DFT results

| crystal | symmetry | case | theory | remark | result |
|---|---|---|---|---|---|
| hexagonal CrPdAs | P-62m | point defect P_{As} (next to 6 Cr and 3 Pd), 11.1% P-doped | GGA-PBEsol | - | density of states within about 0.4 eV of the Fermi level 0.634 states/eV per atom; spin polarisation near the Fermi level 24.52 %; net spin moment of the cell 25.63 μB; largest spin moment on one atom 2.679 μB |
| rhombohedral Sc4IrCu2In | R-3m | neutral point defect V_{Ir}, 32-atom simulation cell | SOGGA | - | density of states within about 0.4 eV of the Fermi level 0.747 states/eV per atom |
| Mn23C6 | Fm-3m | - | optPBE-vdW | doubtful | density of states within about 0.4 eV of the Fermi level 1.108 states/eV per atom; spin polarisation near the Fermi level 7.31 %; largest spin moment on one atom 2.539 μB |
| monoclinic ordered Hf0.25Zr0.5Ti0.25Te2 | P2/m | point defect Sb_{Te} (next to 1 Ti and 2 Zr), 1 out of 16 | r²SCAN | - | density of states within about 0.4 eV of the Fermi level 0.294 states/eV per atom |
| tetragonal Pt2CuAl | P4/mmm | point defect Sn_{Al}, 1 out of 8 | r2SCAN+SOC | - | density of states within about 0.4 eV of the Fermi level 0.217 states/eV per atom |
| monoclinic Mg2La3In | C2/m | point defect Cd_{In}, 1 out of 4 | r²SCAN | - | density of states within about 0.4 eV of the Fermi level 0.942 states/eV per atom |
| trigonal ordered TaW0.5Mo0.5S4 | P3m1 | - | HSE | - | density of states within about 0.4 eV of the Fermi level 0.276 states/eV per atom |
| tetragonal MgTi2Sn | P4/mmm | point defect In_{Mg}, 1 out of 8 | HSE | - | density of states within about 0.4 eV of the Fermi level 0.619 states/eV per atom |
| orthorhombic Hf3GaC | Cmcm | neutral point defect Hf_{i}, 30-atom simulation cell | SCAN+rVV10 | - | density of states within about 0.4 eV of the Fermi level 0.496 states/eV per atom |
| 1T-tantalum(IV) sulfide | - | - | r2SCAN+D3(BJ) | - | density of states within about 0.4 eV of the Fermi level 0.452 states/eV per atom |
| orthorhombic RuFeSi | Cmcm | point defect Co_{Fe}, 25% Co-doped | HSE | - | density of states within about 0.4 eV of the Fermi level 0.281 states/eV per atom; spin polarisation near the Fermi level 1.85 %; net spin moment of the cell 12.64 μB; largest spin moment on one atom 3.171 μB |
| hexagonal CeSeH | P63/mmc | - | GGA-PBEsol | - | density of states within about 0.4 eV of the Fermi level 2.194 states/eV per atom; spin polarisation near the Fermi level 78.84 %; largest spin moment on one atom 0.797 μB |
| trigonal YScPd | P31m | point defect In_{Sc}, 1 out of 9 | GGA-PBEsol | - | density of states within about 0.4 eV of the Fermi level 0.989 states/eV per atom |
| SrNi4Cu8 | I4/mmm | - | r2SCAN+rVV10 | - | density of states within about 0.4 eV of the Fermi level 0.593 states/eV per atom |
| rhombohedral ordered Sn0.1Si0.4Ge0.5 | R3m | neutral point defect V_{Ge} (site 2 of 5), 30-atom simulation cell | GGA-PBEsol | doubtful: it relaxed to a cell whose proportions differ from the given one's by over 8% | density of states within about 0.4 eV of the Fermi level 0.211 states/eV per atom |
| La4Pd2Ag5 | P-1 | - | r2SCAN+D3(BJ) | - | density of states within about 0.4 eV of the Fermi level 0.646 states/eV per atom |